Zr4S4TeSe3, sheet
functional: DFT-HSE06
remark: doubtful
electron affinity (EA): 4.85 eV

trigonal ordered Ga<sub>0.5</sub>Al<sub>0.5</sub>N (No. 156), (11-20) surface, 4.7 Å thin film
functional: HSE06@PBE
electron affinity (EA): 3.51 eV